| formula | case | functional | remark | result |
|---|---|---|---|---|
| HfO2/SiO2 on strained Si0.75Ge0.25(001) lattice-matched in plane to Si | Si atom (bonded to 3 Si at 2.36 to 2.38 Å and 1 Ge at 2.42 Å; 5.6 Å from the defect's centre; 1.7 Å into the Si0.75Ge0.25 from the Si0.75Ge0.25/SiO2 interface at the channel's upper face) at interstitial H (charge 0; spin moment 1 μB; 1.4 Å into the amorphous SiO2 from the Si0.75Ge0.25/SiO2 interface at the channel's upper face) in a stack | PBEsol ΔSCF on HSE06 geometries | atoms' shifts narrowly missed their lab check; one small model of the interface; the alloy is an ordered stand-in; the frozen core made Si's shifts 12% too large in test molecules | initial-state contribution to the Si 2p core-level shift relative to the same atom without the defect -0.02 eV; final-state (screening) contribution to the Si 2p binding energy shift relative to the same atom in the defect-free structure -0.01 eV |
| SiO2 on the {0001} faces of 4H-SiC | Si atom (bonded to 3 O at 1.60 to 1.61 Å and 1 F at 1.60 Å; bonded to the added F; 2.6 Å into the amorphous SiO2 from the interface at the Si face (0001) of 4H-SiC) at an O vacancy with added F (charge 0; spin moment 1 μB; 1.0 Å into the amorphous SiO2 from the interface at the Si face (0001) of 4H-SiC) in a stack | PBEsol ΔSCF on HSE06 geometries | atoms' shifts narrowly missed their lab check; one small model of the interface; the frozen core made Si's shifts 12% too large in test molecules; includes this model's interface dipole | Si 2p core-level shift in the initial-state approximation, relative to the average for atoms inside the 4H-SiC in the absence of the defect 1.42 eV; final-state term of ΔBE(Si 2p) vs. avg. BE inside defect-free 4H-SiC 1.40 eV |
| Si3N4-covered Si(001) | Si atom (bonded to 3 Si at 2.35 to 2.41 Å; 2.1 Å from the defect's centre; 5.1 Å into the Si from the interface) at a Si vacancy (charge -1; spin moment 1 μB; 3.8 Å into the Si from the interface) in a stack | PBEsol ΔSCF on HSE06 geometries | atoms' shifts narrowly missed their lab check; one small model of the interface; atoms move off their sites; the frozen core made Si's shifts 12% too large in test molecules | initial-state contribution to the Si 2p core-level shift relative to the same atom without the defect -0.49 eV; final-state (screening) contribution to the Si 2p binding energy shift relative to the same atom in the defect-free structure -0.36 eV |
| SiO2-covered Si(001) (model #2) | Si atom (bonded to 1 O at 1.68 Å and 3 Si at 2.36 to 2.38 Å; 1.9 Å from the defect's centre; 2.6 Å into the Si from the interface) at a regular Si-Si bond with added Cl (charge 0; spin moment 1 μB; 1.0 Å into the Si from the interface) in a stack | PBEsol ΔSCF on HSE06 geometries | atoms' shifts narrowly missed their lab check; one small model of the interface; the named bond stays whole, and another breaks; the frozen core made Si's shifts 12% too large in test molecules | initial-state component of the Si 2p binding-energy shift, referenced to the average peak position inside the pristine silicon 0.63 eV; final-state relaxation part of the Si 2p chemical shift vs. the average line inside defect-free silicon 0.32 eV |